First-principles data

According to DFT (r2SCAN), the rhombohedral Al4CuPd3(10-11) surface (No. 146) (PdAl-terminated, with CuAl beneath) has a work function of 4.39 eV.
According to DFT (r2SCAN), the orthorhombic GaCo6Mn5(010) surface (No. 65) (MnCo2Ga-terminated, with Mn2Co2 beneath) has a work function of 4.61 eV.
According to DFT (r2SCAN), the monoclinic Al7Mg5O16(010) surface (No. 10) (Mg3AlO4-terminated, with 2 O beneath) has a work function of 5.47 eV.
At the DFT (r2SCAN) level, the tetragonal Al3FeMn2(103) surface (No. 123) (Al3FeMn2-terminated, with Al3FeMn2 beneath) shows a work function of 4.60 eV.
At the DFT (r2SCAN) level, the tetragonal NbHf2Sb(100) surface (No. 123) (NbSb-terminated, with 2 Hf beneath) shows a work function of 4.13 eV.
At the DFT (r2SCAN) level, the orthorhombic Ti4O(011) surface (No. 47) (terminated by 2 Ti, with Ti2O2 beneath) shows a work function of 3.77 eV.
At the DFT (r2SCAN) level, the orthorhombic Al6Tc(001) surface (No. 63) (terminated by half a layer of Al, with TcAl2 beneath) shows a work function of 4.58 eV.
At the DFT (r2SCAN) level, the tetragonal Mn3Tm2Si5(100) surface (No. 128) (terminated by 3 Si, with Tm beneath) shows a work function of 4.12 eV.
At the DFT (r2SCAN) level, the cubic IrMgLi2(110) surface (No. 215) (terminated by half a layer of Li, with Li2Mg2Ir2 beneath) shows a work function of 3.73 eV.
At the DFT (r2SCAN) level, the hexagonal SnInZr6(10-10) surface (No. 187) (ZrSn-terminated, with 2 Zr beneath) shows a work function of 3.93 eV.
According to DFT (r2SCAN), the (001) surface of Nb5Cu4Si4 (I4/m) (ending in Nb5Cu4Si4 over Nb5Cu4Si4) has a work function of 4.34 eV.
According to DFT (r2SCAN), the tetragonal InCu2La2(110) surface (No. 127) (La-terminated, with 2 In beneath) has a work function of 3.12 eV.
At the DFT (r2SCAN) level, the tetragonal Mn4Nb5P4(110) surface (No. 87) (NbMnP-terminated, with P beneath) shows a work function of 3.68 eV.
At the DFT (r2SCAN) level, the hexagonal Ga2Fe6B(0001) surface (No. 189) (Fe3B-terminated, with Fe3Ga2 beneath) shows a work function of 3.66 eV.
According to DFT (r2SCAN), the rhombohedral GaCu2RuSc4(0001) surface (No. 166) (terminated by half a layer of Cu, with Sc beneath) has a work function of 3.10 eV.
At the DFT (r2SCAN) level, the tetragonal Cu2SmGe2(101) surface (No. 139) (Sm-terminated, with Cu beneath) shows a work function of 2.30 eV.
According to DFT (r2SCAN), the orthorhombic AlCu(100) surface (No. 62) (Al-terminated, with Cu beneath) has a work function of 4.35 eV.
According to DFT (r2SCAN), the cubic PtZr(100) surface (No. 221) (terminated by half a layer of Pt, with Zr beneath) has a work function of 4.55 eV.
At the DFT (r2SCAN) level, the Ruddlesden–Popper Ru2Sr3O7(110) surface (No. 68) (terminated by O (out of SrO2), with SrO (out of SrO2) and O beneath) shows a work function of 3.67 eV.
According to r2SCAN+rVV10, the orthorhombic Ba7TeSe5(010) surface (No. 63) (terminated by half a layer of Ba, with 2 Ba and 2 Se beneath) has a work function of 3.04 eV.
At the DFT (r2SCAN) level, the orthorhombic Ni2EuP4(001) surface (No. 70) (terminated by 2 P, with Ni beneath) shows a work function of 5.28 eV.
According to DFT (r2SCAN), the orthorhombic Tl5Tb3(111) surface (No. 63) (Tb-terminated, with Tb and 2 Tl beneath) has a work function of 3.50 eV.
According to DFT (r2SCAN), the rhombohedral Al3PtHf2(01-12) surface (No. 166) (terminated by half a layer of Hf, with PtAl beneath) has a work function of 4.00 eV.
At the DFT (r2SCAN) level, the orthorhombic Zn5Sr(101) surface (No. 62) (Sr-terminated, with Zn beneath) shows a work function of 3.06 eV.
According to DFT (r2SCAN), the (101) surface of Os2Al3 (I4/mmm) (ending in half a plane of Al over Al and Os) has a work function of 4.42 eV.
At the DFT (r2SCAN) level, the hexagonal GaFe6Mn(10-11) surface (No. 187) (terminated by half a layer of Fe, with 2 Fe and FeGa beneath) shows a work function of 4.13 eV.
At the DFT (r2SCAN) level, the cubic Ga4Pt13Y6(211) surface (No. 229) (terminated by half a layer of Pt, with 2 Y beneath) shows a work function of 3.61 eV.
At the DFT (r2SCAN) level, the tetragonal Al5Zn3(100) surface (No. 123) (terminated by Al (out of Zn2Al2), with 2 Al (out of ZnAl3), ZnAl2 (out of Zn2Al2) and ZnAl3 beneath) shows a work function of 4.06 eV.
At the DFT (r2SCAN) level, the (0001) surface of YScZn2Sn2 (P63/mmc) (ending in half a plane of Y over Sn) shows a work function of 2.19 eV.
According to DFT (r2SCAN), the C11b PdZr2(101) surface (Pd-terminated, with Zr beneath) has a work function of 3.98 eV.
According to DFT (r2SCAN), the (001) surface of Fe6CoSi (P4/mmm) (ending in 2 Fe over FeCo) has a work function of 3.81 eV.
According to DFT (r2SCAN), the monoclinic InPt2Sr2(11-1) surface (No. 15) (In-terminated, with Sr beneath) has a work function of 2.95 eV.